DFT results

Compound & Symmetry & Case & Method & Remark & Result \\
\hline
ordered InP0.2Sb0.8 & R3m & -3% biaxial strain in the (0001) plane & MACE-MPA-0 (machine-learned potential) & - & lowest zone-center optical phonon frequency (negative if imaginary) 23.02 1/cm \\
Mo2IrNi & P4/mmm & - & PET-OMat-S (machine-learned potential) & without LO-TO splitting & top zone-centre optical mode 209 1/cm \\
GaAgGeO4 & I-4 & - & PBEsol & - & VRH shear modulus G 21.10 GPa; Young's modulus (Voigt–Reuss–Hill average) 57.75 GPa; C11 104.1 GPa; C12 59.82 GPa; C13 64.23 GPa \\
ordered GaP0.6As0.4 & I-4m2 & - & r²SCAN & - & Debye temperature from elastic constants 407.6 K \\
kesterite ZnCu2GeTe4 & - & -0.5% biaxial strain in the (001) plane & PBEsol & - & average volume per atom 26.5 Å^3/atom \\
palladium monogermanide (PdGe) & P213 & - & HSE06 & - & computed electronic band gap 0.00 eV \\
Ga2Au5Ag & I4/mmm & - & PET-MAD-S 1.6 (machine-learned potential) & doubtful: it relaxed to a cell whose proportions differ from the given one's by over 8% & lowest zone-center optical phonon frequency (negative if imaginary) -49.36 1/cm \\
ordered Si2.5Ge0.5C2 & I-4 & - & PBEsol & doubtful & electron band mass 0.24 m_e \\
Ag2SbAlS4 & I-4 & - & r²SCAN & - & hole conductivity effective mass (directional harmonic mean) 0.731 m_e \\
LaScAl2 & Fm-3m & on the lattice of LaScZn2 & r²SCAN & - & λep 0.289; electron mean free path at 300 K 7.649 nm \\
Sn2ZnY & P4/nmm & - & r²SCAN & without LO-TO splitting & top zone-centre optical mode 181 1/cm \\
Sr2CAs2ClBr & Cm & -0.5% uniaxial strain along [010] & PBEsol & - & average volume per atom 28.4 Å^3/atom \\